Simulation summary

## PtCo3 in No. 44
PET-OMat-S (machine-learned potential) results
bulk modulus: 170 GPa

## Mn6CO2 in No. 162, at 10 GPa
r2SCAN meta-GGA results
remark: doubtful
bulk modulus: 162 GPa

## NbNi2Al5 in No. 139
DFT (PBEsol) results
bulk modulus: 146 GPa

## Ni2Cu2Al3 in I4mm
PET-OMat-S (machine-learned potential) results
bulk modulus: 142 GPa

## KB2SbO6 in No. 148
optB88-vdW results
bulk modulus: 68 GPa

## Hg4STe3 in No. 215
Stillinger-Weber (force field) results
bulk modulus: 47 GPa

## TlCoF6 in No. 148
PET-OMat-S (machine-learned potential) results
bulk modulus: 24 GPa

## Ba4CoAu in No. 12, on the lattice of Ba4PtAu
r2SCAN meta-GGA results
bulk modulus: 10 GPa

## Zn2Hg2SSe3 in No. 156, on the lattice of Cd2Hg2SSe3
PET-MAD-S 1.6 (machine-learned potential) results
bulk modulus: 31 GPa

## HgBe2Te3 in No. 44
DFT (PBEsol) results
bulk modulus: 53 GPa

## SrLaCd2Si2 in No. 51
SevenNet-l3i5 (machine-learned potential) results
bulk modulus: 45 GPa

## V3Mn4Ge in No. 166
MACE-MPA-0 (machine-learned potential) results
bulk modulus: 238 GPa

## V5Al in No. 12
DFT (PBEsol) results
bulk modulus: 176 GPa

## CoAu6Al in No. 123
PET-OMat-S (machine-learned potential) results
remark: not the ground state
bulk modulus: 131 GPa

## BeHgZn3Te5 in Imm2
PET-OMAD-S (machine-learned potential) results
bulk modulus: 49 GPa

## HfPtCuIn in No. 216
r2SCAN meta-GGA results
bulk modulus: 165 GPa

## BaLa2Fe in No. 166
DFT (PBEsol) results
bulk modulus: 20 GPa

## Pb5STe4 in No. 166
PET-OMat-S (machine-learned potential) results
bulk modulus: 40 GPa

## Cr5Re2 in No. 139
PET-OMat-S (machine-learned potential) results
bulk modulus: 254 GPa

## ZnTi2Te4 in No. 12
PET-OMat-S (machine-learned potential) results
bulk modulus: 44 GPa

## Mn2GeSe4 in No. 121
r2SCAN meta-GGA results
remark: doubtful: it relaxed to a cell whose proportions differ from the given one's by over 8%
bulk modulus: 31 GPa

## Fe2Co2Al in R-3m
PET-OMat-S (machine-learned potential) results
bulk modulus: 166 GPa

## Mg2TiPb in No. 123
DFT (PBEsol) results
bulk modulus: 66 GPa

## Mn2Fe3Co2Pt in No. 12
PET-OMat-S (machine-learned potential) results
bulk modulus: 152 GPa